Within r2SCAN, AuTe2I [Pmma] (r2SCAN structure, axes b < c < a) (remark: without dispersion, so weakly bound layers or chains may lie too far apart; its Fermi surface is small, so slight doping could change this greatly) is found to have a ballistic-limit conductance per cross-sectional area, current crossing the (111) plane of 0.0382 ×10¹⁵ S/m².